clean (111) surface of aluminum, surface Al atom (bonded to 9 Al, and to O of the adsorbate; 0.3 Å above the adsorbate-free surface's top heavy atom) beside intact adsorbed MeOH, adsorbed at a surface density of 0.91 × 10¹⁴ per cm² / RPBE ΔSCF on r²SCAN+rVV10 geometries (remark: its lab check passed, but had no case like this) / binding energy of the Al 2p3/2 photoemission line (zero at the Fermi level, calibrated using one measured line) 73.18 eV / ΔBE(Al 2p3/2) vs. the substrate peak 0.54 eV
amorphous In-Ga-Zn oxide (In:Ga:Zn = 3:1:1), Ga atom (bonded to 5 O; 3.88 Å from the defect) at an O vacancy (charge 0; the missing O was bonded to 2 In and 1 Zn; nearest metals In at 2.0 Å, Zn at 2.1 Å, In at 2.6 Å, In at 2.7 Å and Ga at 3.4 Å) / r2SCAN meta-GGA (remark: not checked against measurements; a learned potential made the glass; it may ionize in a larger cell; with the core hole its sign may differ) / initial-state gallium 1s core-electron binding energy minus its mean value in the film without defects -0.04 eV / initial-state contribution to the Ga 1s binding energy shift, referenced to the same atom with no defect present 0.01 eV